{"compound": "LaIrGe", "space_group": "I41md", "system": "r²SCAN geometry", "method": "r²SCAN + SOC + Boltzmann transport with a constant mean free path", "remark": "not checked against measurements", "transverse orbital magnetoresistance Δρ/ρ (averaged over three axes, with field times mean free path at 100 T nm) [%]": 1.4, "transverse orbital magnetoresistance Δρ/ρ (averaged over three axes, with field times mean free path at 1000 T nm) [%]": 37, "longitudinal orbital magnetoresistance Δρ/ρ (averaged over three axes, with field times mean free path at 100 T nm) [%]": 0.52, "longitudinal orbital magnetoresistance Δρ/ρ (averaged over three axes, with field times mean free path at 1000 T nm) [%]": 8.7}
{"compound": "amorphous InGaZnO4", "system": "O atom (neighbours Ga at 1.85 Å (which has 4 O), In at 2.15 Å (6 O), In at 2.37 Å (4 O), In at 2.44 Å (4 O); 3.06 Å from the defect) at an O vacancy (charge 0; the missing O was bonded to 2 In and 1 Zn; nearest metals In at 1.7 Å, In at 2.0 Å, Zn at 2.6 Å, Ga at 3.4 Å and Ga at 3.7 Å)", "method": "r2SCAN", "remark": "such values missed their lab check; a learned potential made the glass", "quadrupole coupling C_Q of ¹⁷O [MHz]": 3.69, "field-gradient asymmetry η": 0.72}
{"compound": "α-cristobalite SiO2(101) surface with 4.9 single silanol groups per nm²", "system": "C atom (in C4H12NSi; bonded to 3 H and Si; one of 2 alike) of the adsorbed product of the step O-H* + SiMe2(NMe2)2 → O-SiMe2(NMe2)* + HNMe2, surface coverage 0.61 nm⁻²", "method": "r²SCAN on r²SCAN+rVV10 geometries", "remark": "the product may have lower forms", "Bader charge of C (ground state) [e]": -0.79, "Bader charge of C (with the core hole, counting its charge) [e]": -1.42, "adsorbate's gain of Bader electrons with the core hole (which overstates the charge transfer)": 0.08}
{"compound": "cleavage of the Si–Si bond in the Si cluster model Si(OH)3-SiH3 by aqueous OH⁻", "system": "3 additional explicit water molecules, 1 M etchant, associative mechanism", "method": "LC-ωPBE-D3(BJ)/SMD//B3LYP-D4", "remark": "this method missed its lab check", "Gibbs energy of the product complex relative to the separated reactants (25 °C) [kJ/mol]": -107.8}
{"compound": "clean Si0.25Ge0.75(001)-2×1", "system": "band of the symmetric Si-H stretch of SiH3 bonded to Si (one mode per cell) at the reacting site after the step SiH4(g) → SiH3* + H* (at the two atoms of one dimer (bare Si and bare Si)), cell area 2.5 nm²", "method": "rev-vdW-DF2", "remark": "the product may have lower forms", "harmonic wavenumber [cm-1]": 2112}
{"compound": "Ta vacancy in a stack of amorphous Al2O3 between TaN(001) electrodes with 4.8 more O per nm²", "system": "interface 1, electrode-side interfacial plane, coordination 5 N + 1 O, 8.0×10^13 cm^-2", "method": "r2SCAN", "remark": "one site in one model; not checked against measurements", "formation energy at the electrode's Fermi level (against bcc Ta) [eV]": 1.05}
{"compound": "TaN", "space_group": "Fm-3m", "system": "randomly placed Ta vacancies, 5.8 per 100 lattice sites, or 12% of the Ta sites", "method": "r²SCAN on PBEsol geometries", "remark": "the perfect host distorts too", "rough share of the projected density of states at the Fermi level (on Ta) [%]": 85, "rough share of the projected density of states at the Fermi level (on N) [%]": 15}
{"compound": "baddeleyite-type hafnia", "system": "(F_i–Al_Hf) defect complex, charge -1, spin 1/2, about C1 symmetry, nucleus: O with 3 Hf at 2.06 to 2.13 Å, 2.49 Å from the atom with the most spin", "method": "r²SCAN on HSE06 geometries", "remark": "this charge is never the stable one; in a test radical the isotropic part was over 25% off the all-electron value", "isotropic ¹⁷O hyperfine coupling a [MHz]": -8.55, "axial ¹⁷O hyperfine coupling b (A∥ = a + 2b) [MHz]": -7.39}
{"compound": "Pt(MeCp)Me3 adsorbed on bare NiSi(010), in the setting Pnma, whose b is the shortest axis", "system": "coverage 0.89 per nm², reacted: split into PtC8H13 (on Si) and CH3 (on Si), 1 Pt-C bond opened", "method": "vdW-DF2", "remark": "not checked against measurements; the thin slab distorts; the surface is metastable, as it has a lower form; other products may be lower", "reactive adsorption energy from the gas (negative if exothermic) [eV]": -1.97}
{"compound": "(B + Ta)-doped rutile TiO2 (8-f.u. cell, Ti sites substituted with 1 B and 1 Ta)", "system": "most stable ordering identified (P1), optimized at zero stress, undistorted rutile axes labeled so that a ≤ b", "method": "PBEsol", "remark": "the same calculation in r2SCAN+rVV10 missed its lab check; the cell is polar, so this may be a frozen ferroelectric's response; undoped rutile TiO2 comes out much too soft", "soft-mode frequency along a [cm-1]": 86, "soft-mode frequency along b [cm-1]": 112, "soft-mode frequency along c [cm-1]": 134, "soft-mode share of the ionic permittivity along a": 0.19, "soft-mode share of the ionic permittivity along b": 0.30, "soft-mode share of the ionic permittivity along c": 0.12}
{"compound": "non-crystalline In–Ga–Zn oxide with [In]:[Ga]:[Zn] = 2:1:1", "system": "In atom (bonded to 5 O; 3.46 Å from the defect) at interstitial H (charge -1; as H on metal; nearest metals Zn at 1.7 Å, Zn at 1.8 Å, In at 2.1 Å, In at 3.1 Å and In at 3.3 Å)", "method": "LAK on r²SCAN geometries", "remark": "such values missed their lab check, which had only other elements; a learned potential made the glass; usually not the lowest form at this charge", "quadrupole coupling C_Q of ¹¹⁵In [MHz]": -146}
{"compound": "gaseous PCl3", "system": "name: phosphorus trichloride", "method": "r²SCAN-D4//ωB97X-D3(BJ)", "remark": "not checked against measurements", "adiabatic ionization energy [eV]": 9.51, "adiabatic electron affinity [eV]": 1.47, "anion vertical detachment energy [eV]": 3.61}
{"compound": "wurtzite aluminum nitride", "system": "Ge_N, charge 0, spin 1/2, about C1 symmetry, nucleus: Al with 4 N at 1.87 to 1.90 Å, 4.83 Å from the atom with the most spin", "method": "HSE06", "remark": "rough, as it's sensitive to the k-mesh; the isotropic part lacks core polarization", "isotropic ²⁷Al hyperfine coupling a [MHz]": 5.44, "axial ²⁷Al hyperfine coupling b (A∥ = a + 2b) [MHz]": 1.71}
{"compound": "YPd2Ga", "space_group": "Pnma", "system": "r2SCAN structure, axes c < b < a", "method": "r²SCAN + SOC", "ballistic conductance per area (across the (111) plane) [×10¹⁵ S/m²]": 0.440}
{"compound": "a single Ni adatom at a B step (with a triangular microfacet) of Ni(111)", "method": "transition-state theory on r²SCAN+rVV10 with RPBE's prefactor", "remark": "this method missed its lab check on barriers; only a scale, as the barrier is under 3 kT", "rate per path of hopping on the terrace (100 °C) [s⁻¹]": 1.7e+11, "rate per path of hopping on the terrace (250 °C) [s⁻¹]": 3.6e+11, "rate per path of hopping on the terrace (400 °C) [s⁻¹]": 5.4e+11}
{"compound": "reaction AlHBr(g) + e⁻ → AlBr⁻(g) + H(g)", "method": "r²SCAN-D4//ωB97X-D3(BJ)", "remark": "not checked against measurements", "thermochemical threshold energy at 0 K [eV]": 1.31}
{"compound": "Y-doped wurtzite AlN with Y on 8.33% of cation sites", "system": "(0001)-oriented film at +1% biaxial strain, single Al44Y4N48 special quasirandom structure", "method": "r²SCAN+rVV10", "remark": "the same calculation in HSE06 missed its lab check", "calculated band gap (counting any defect levels) [eV]": 4.11}
{"compound": "2H-molybdenum disulphide", "system": "(N_S–N_S) defect complex, polytype 2H, measured unit-cell dimensions, charge q = 0", "method": "r2SCAN", "Bader charge of Mo (mean over 3 atoms 1.9 Å from the defect's centre) [e]": 1.48, "Bader charge of S (mean over 11 atoms 3.5 Å from the defect's centre) [e]": -0.64, "Bader charge of Mo (mean over 5 atoms 4.8 Å from the defect's centre) [e]": 1.25, "Bader charge of S (one atom 5.9 Å from the defect's centre) [e]": -0.63}
{"compound": "Ge dangling bond back-bonded to three Ge atoms near the GeO2/Ge(001) interface", "system": "0.8 Å deep in Ge, measured from interface 1", "method": "HSE06", "remark": "one site in one model; this method failed its lab check on Si and SiC", "transition level above valence band of Ge (0/-1) [eV]": 0.06, "transition level below conduction band of Ge (0/-1) [eV]": 0.61, "transition level above valence band of amorphous GeO2 (0/-1) [eV]": 3.61, "transition level below conduction band of amorphous GeO2 (0/-1) [eV]": 1.58}
{"compound": "Pd grown pseudomorphically on V(110)", "method": "PBEsol", "remark": "the same calculation in r2SCAN+rVV10 missed its lab check on wetting", "energy per atom to add monolayer 1 from the unstrained bulk metal (negative if it wets) [eV]": -0.86, "energy per atom to add monolayer 2 from the unstrained bulk metal [eV]": 0.18, "energy per atom to add monolayer 3 from the unstrained bulk metal [eV]": 0.17, "change in surface energy from the first monolayer, against the bulk metal [J/m²]": -2.21, "binding energy per atom of the first monolayer against free atoms (positive if bound) [eV]": 5.30, "energy per atom to bury the first monolayer under the substrate's top layer [eV]": 0.85}
{"compound": "Nb (niobium metal)", "space_group": "Im-3m", "system": "unsupported nanowire of diameter 0.99 nm with its axis along [111], made, 12 atoms/cell", "method": "r2SCAN", "remark": "the relaxation wasn't fully converged; magnetic here, unlike the bulk, perhaps spuriously", "mean change in bond length on relaxing from the ideal cut [%]": -2.7, "largest distance between nuclei across the wire [Å]": 7.7}
{"compound": "gaseous SiF2I2", "system": "name: difluorodiiodosilane", "method": "B2GP-PLYP-D3(BJ)//ωB97X-D3(BJ)", "vertical ionization energy [eV]": 9.90, "adiabatic ionization energy [eV]": 9.73}
{"compound": "Ru(0001) (clean surface)", "system": "RuO4 adsorbed on a full inhibitor layer of trimethylamine (bound by NMe3 → C3H8N* + ½ H2; 3.2 per nm²), 1.57 nm² supercell", "method": "r²SCAN+rVV10", "shortest distance from the molecule's Ru to the surface's Ru [Å]": 2.56, "shortest distance from the molecule's O to the surface's Ru [Å]": 1.91, "height of the precursor's Ru above the undisturbed layer's top heavy atom [Å]": -0.8, "net Bader charge of the adsorbed molecule [e]": -1.89}
{"compound": "the aqueous conversion of [Zr(C5H7O2)(OH)(H2O)4]²⁺ (pentagonal bipyramidal, singlet, ligand bound by 2 carbonyl O) to [Zr(C5H7O2)(OH)(H2O)5]²⁺ (dodecahedral, singlet, ligand bound by 2 carbonyl O)", "system": "balanced by liquid water; ligand, in any protonation state: acetylacetonate", "method": "ωB97M-V/SMD//B3LYP-D4 with no outer waters", "remark": "not checked against measurements", "standard Gibbs energy change at 25 °C [kJ/mol]": 10.7}
{"compound": "RhAl (rhodium aluminide)", "space_group": "Pm-3m", "system": "freestanding (111) thin film (t = 0.77 nm), 9-layer slab, Al-terminated on both sides", "method": "PBEsol + non-self-consistent spin-orbit coupling on rescaled r²SCAN geometries", "density of states at the Fermi level [states/(eV atom)]": 0.288}
{"compound": "intermediate of the gas-phase ligand exchange Cu(Me-amd) + SiH3N(CH3)2 → Cu(N(CH3)2) + SiH3N(C(CH3)(NCH3))(CH3)", "system": "singlet, with both the old and the new bonds; Me-amd: N,N'-dimethylacetamidinate", "method": "ωB97M-V//ωB97X-D3(BJ)", "remark": "not checked against measurements", "enthalpy at 298 K relative to the separated reactants [kJ/mol]": -103.4}
{"compound": "F-terminated Si(100)-(2×1), one F per dimer atom", "system": "etch step (*Ge)SiF3 → *GeF + SiF2(g) (SiF2 leaving; once the site has reacted with 2 F2; Ge in place of three of the site's Si neighbours), 1.18 nm² surface cell", "method": "HSE06-D3(BJ)//r²SCAN+rVV10 with a ωB97M-V cluster correction", "remark": "not checked against measurements", "reaction energy (to the adsorbed products, before desorption) [eV]": 2.61}
{"compound": "Li2PtIn", "space_group": "F-43m", "method": "PBEsol + Boltzmann transport with electron-phonon scattering", "remark": "the same calculation in r2SCAN missed its lab check on Hall coefficients for a constant mean free path", "ordinary weak-field Hall coefficient at 295 K (negative if electron-like) [×10⁻¹⁰ m³/C]": 0.958, "phonon-limited Hall mobility at 295 K [cm²/(V s)]": 11}
{"compound": "amorphous In-Zn-O with In:Zn = 2:1", "system": "In atom (with a share of the trapped electrons; neighbours O at 2.08, 2.09, 2.24 and 2.29 Å; nearest metal Zn at 2.58 Å; 1.68 Å from the defect) at an O vacancy (charge 0; the missing O was bonded to 3 In and 1 Zn; nearest metals In at 1.7 Å, Zn at 1.8 Å, In at 2.2 Å, In at 3.0 Å and In at 3.3 Å)", "method": "r2SCAN", "remark": "not checked against measurements; a learned potential made the glass; it may ionize in a larger cell; with the core hole its sign may differ", "initial-state In 1s binding-energy shift (relative to its element's mean in the defect-free film) [eV]": -0.09, "initial-state In 1s binding-energy shift (relative to the same atom without the defect) [eV]": 0.36}
{"compound": "alpha-gallium(III) oxide", "space_group": "R-3c", "system": "C_i", "method": "r²SCAN with HSE06 band edges", "remark": "a lower state may be missing; a charge may not be stable; a further charge may be stable", "highest stable charge [e]": 4, "lowest stable charge [e]": -2}
{"compound": "near-interface oxygen vacancy in a-HfO2/a-Al2O3", "system": "d = 1.7 Å from interface 2 into a-HfO2, first shell 1 Al / 2 Hf", "method": "r2SCAN", "remark": "one site in one model; shallow levels aren't counted; includes a wider rearrangement of the stack; the carrier is trapped on other atoms nearby; a lower structure may be missing", "stable charge with the Fermi level at the VBM of amorphous HfO2 [e]": 2, "stable charge with the Fermi level at the CBM of amorphous HfO2 [e]": -1}
{"compound": "gas-phase dissociation SiCpH3 → SiH3 + Cp", "method": "r²SCAN-D4//ωB97X-D3(BJ)", "remark": "not checked against measurements", "bond dissociation energy at 0 K [eV]": 2.71}